Calculated properties

a single Co adatom on 4H-SiC(0001), with one H on each top Si atom | transition-state theory on r2SCAN+rVV10 (remark: this method missed its lab check on barriers; the prefactor is assumed, and may be tenfold off) | k_hop per path along the easiest direction (T = 25 °C): 2.3 s⁻¹ | k_hop per path along the easiest direction (T = 100 °C): 890 s⁻¹ | k_hop per path along the easiest direction (T = 250 °C): 890000 s⁻¹ | k_hop per path along the easiest direction (T = 400 °C): 4.3e+07 s⁻¹
hcp-Ru STGB (10-12)[1-210] with Sc solute, area per solute atom of 0.69 nm² | r2SCAN (remark: only its sign was checked against measurements) | Rice-Wang change in cleavage work per impurity atom (negative when embrittling), impurity left in place on cleavage: -0.32 eV | change in work of separation per unit area (solute left in its as-cleaved position): -0.07 J/m2
2-atom ruthenium nucleus on the clean TiN(100) surface, most favorable adsorption geometry found, cluster unreacted with the surface | PBEsol (remark: the same calculation in r2SCAN+rVV10 missed its lab check) | −E_form per atom of the adsorbed cluster, relative to isolated adatoms (positive = stable): 0.56 eV | E_(N−1) + E_1 − E_N (adsorbed clusters and isolated adatom): 1.13 eV | energy per metal atom referenced to the bulk phase of the metal: 2.65 eV | energy released per atom on forming the adsorbed cluster from free gas-phase atoms (positive if exothermic): 5.12 eV
gaseous RuF5, name: ruthenium pentafluoride | ωB97X-D3(BJ) | zero-point energy correction: 0.319 eV | lowest normal-mode frequency (harmonic): 122 cm^-1 | largest harmonic wavenumber: 767 cm^-1
amorphous WO3 with 4.1 OH per nm² (a model of tungsten's native oxide), reaction O-H* + Ru(acac)2(CO)2 → O-Ru(acac)(CO)2* + Hacac (Ru(acac)2(CO)2 = bis(acetylacetonato)dicarbonylruthenium), 1.46 nm² cell | HSE06-D3(BJ)//r2SCAN+rVV10 (remark: r2SCAN+rVV10 missed its lab check on barriers; a higher saddle may lie on the way; one patch of a glass that a learned potential made; the saddle covers only part of the step) | barrier height measured from the adsorbed state: 0.52 eV | E_TS relative to the separated reactants: -0.73 eV
zinc-blende cadmium(II) sulfide, chromium interstitial | DD-RSH-CAM (remark: a lower state may be missing; this method missed its lab check on levels) | zero-phonon line for hole capture in charge state +1: 1.72 eV | reorganisation energy λ for hole capture by a centre of charge +1: 0.57 eV | mean phonon energy E_ph for capture of a hole by the +1 charge state: 31 meV | lower-bound Huang-Rhys factor for capture of a hole by the defect with charge +1: 18.3 | classical hole capture barrier (q = +1): 0.59 eV | free-to-bound emission peak (radiative hole capture, initial q = +1): 1.15 eV
Al₂La (space group Fd-3m, No. 227), lanthanum monovacancy | PBEsol + defect scattering theory (remark: not checked against measurements) | Δρ_0/c in the dilute limit: 29.8 μΩ cm per at.%
F–H bond scission in adsorbed HF on Mo(110) with a F precoverage of 10.7 × 10^14 cm⁻², simulation cell of 1.12 nm² in the surface plane | harmonic transition-state theory on RPBE//rev-vdW-DF2 (remark: the layer has a lower arrangement that the search missed; the layer rearranges into a higher form than its reference, and a lower one may exist; any barrier to entering the layer is left out) | log₁₀ of the reaction probability per gas-surface collision at 300 °C, without blocking by the layer: -5.2